DFT results

At the DFT-r2SCAN level, an In atom (with a share of the trapped electrons; neighbours O at 2.13, 2.17 and 2.20 Å; nearest metal Zn at 2.58 Å; 2.58 Å from the defect) at interstitial H (charge -1; as a hydroxyl; nearest metals Ga at 2.4 Å, Zn at 2.5 Å, Zn at 2.5 Å, In at 2.6 Å and In at 3.1 Å) in amorphous InGaZnO4 of low density (5.24 g/cm³) (remark: a learned potential made the glass; metals trap two of the electrons, and in HSE06 such forms are almost never as stable as charge +1; includes a lasting rearrangement of the glass) shows a change in s-orbital occupation in the atomic sphere relative to the same atom in the defect-free structure of 0.16.